Calculated properties

Calculations on In2Ga4AsP3BiSb (C2) with HSE06 yield a formation energy of -0.26 eV per atom. With OFR2, we obtain for Ti2AlC (R-3m) a density of states within about 0.2 eV of the Fermi level of 0.357 states/eV per atom and a mean Fermi velocity of 4.020 10⁵ m/s. With HSE06, we obtain for Cu2SnSb (R-3m) a computed band gap of 0.00 eV. Calculations on Nb4Rh4Sn3Sb (P-43m) (-0.5% biaxial strain in the (111) plane) with r²SCAN yield a lowest optical phonon at the zone centre (negative if imaginary) of 73.63 cm⁻¹. With PBEsol, we obtain for Ba2N2F (C2/c) (remark: without LO-TO splitting) a highest zone-center phonon frequency of 1333 cm⁻¹. With r²SCAN, we obtain for VZn3 (Cmcm) a density of states within about 0.2 eV of the Fermi level of 0.419 states/eV per atom, a spin polarisation near the Fermi level of -48.67 %, a largest spin moment on one atom of 1.072 μB and an energy relative to the Pm-3m structure of 92.63 meV/atom. Calculations on Sc2ZrPdPt2 (C2/c) (+1% biaxial strain in the (001) plane) with SevenNet-0 (machine-learned potential) yield a lowest optical phonon at the zone centre (negative if imaginary) of -45.33 cm⁻¹. With HLE16, we obtain for Rb2LuInI6 (Fm-3m) a mean electron effective mass of 0.54 electron masses. Calculations on tetragonal manganese mononitride (+0.8% biaxial strain in the (001) plane) with WC yield a net magnetic moment of 0.00 μB per atom. Calculations on Ba2Al3Ag (R-3m) with SevenNet-l3i5 (machine-learned potential) yield an elastic constant C44 of 15.26 GPa, a Poisson's ratio (Hill average) of 0.330, a longitudinal speed of sound in a polycrystal of 3.630 km/s, a transverse speed of sound in a polycrystal of 1.831 km/s and an elastic Debye temperature of 204.0 K. Calculations on SrSe3 (Pc) with PBEsol (remark: without LO-TO splitting) yield a highest zone-center phonon frequency of 249 cm⁻¹. With TASK, we obtain for MgCd2ZnSe4 (Pmm2) a computed band gap of 2.70 eV.